Simulation summary

[harmonic transition-state theory on optB88-vdW//rev-vdW-DF2] reaction Ru(EtCp)(dmpd)* → Ru(dmpd)* + (EtCp)* on Ru(10-15) precovered with 5.9 O per nm², 1.69 nm² cell, dmpd: 2,4-dimethylpentadienyl (remark: the same calculation in rev-vdW-DF2 missed its lab check on clean surfaces' barriers; the barrier may be far too high, as the path may not begin at the reactant's lowest pose; the layer rearranges into a higher form than its reference, and a lower one may exist; the search may have missed a lower arrangement of the layer; may be too fast, as any rise to the separated fragments isn't counted): log10 of the reaction probability per collision from the gas (300 °C, if the layer doesn't block it) = 0.0
[harmonic transition-state theory on r2SCAN+rVV10//rev-vdW-DF2] NH₃(ads) → NH₂(ads) + H(ads) on Mo(321) at a PhEt precoverage of 1.2 nm⁻², 1.67 nm² cell, PhEt: ethylbenzene (remark: the same calculation in rev-vdW-DF2 missed its lab check on clean surfaces' barriers; any barrier to entering the layer is left out): log10 of the reaction probability per collision from the gas (300 °C, if the layer doesn't block it) = 0.0